## Pb2TiSnO6 in P4/mmm
DFT (PBEsol) results
lattice parameter a: 4.006 Å
unit cell dimension c: 7.962 Å
ρ_calc: 8.800 g/cm3
average nearest-neighbor distance: 2.132 Å